{"compound": "Y3TiO6", "space_group": "Ia-3", "system": "neutral Ti vacancy, Ti-rich", "method": "r2SCAN+U", "defect formation enthalpy ΔHf [eV]": 2.97}
{"compound": "LGSe (LiGaSe2)", "space_group": "P3m1, No. 156", "system": "(11-22)-oriented surface", "method": "r2SCAN+rVV10", "surface energy per unit area [J m-2]": 0.38}
{"compound": "NaMg6AlGe3O13(OH)F", "space_group": "P-1, No. 2", "method": "DFT-r2SCAN", "shear modulus [GPa]": 42, "modulus of elasticity [GPa]": 106}
{"compound": "lead-tin yellow type I (Pb2SnO4)", "space_group": "P4_2/mbc, No. 135", "method": "DFT-HSE06", "average volume per atom [A^3/atom]": 17.7}
{"compound": "Ti6Al2O", "space_group": "Fm-3m, No. 225", "method": "DFT-r2SCAN", "bulk modulus B [GPa]": 143}
{"compound": "CsAgTe", "space_group": "Pmma, No. 51", "method": "DFT-HSE06", "computed min. direct gap [eV]": 2.25, "computed electronic band gap Eg with SOC included [eV]": 2.19}
{"compound": "YRh3", "space_group": "P63/mmc", "system": "(11-22) surface", "method": "DFT-r2SCAN", "surface energy per unit area [J m-2]": 2.08}
{"compound": "LaAgZn6Al4Ta4O24", "space_group": "P23", "method": "DFT-r2SCAN", "average volume per atom [A^3/atom]": 10.3}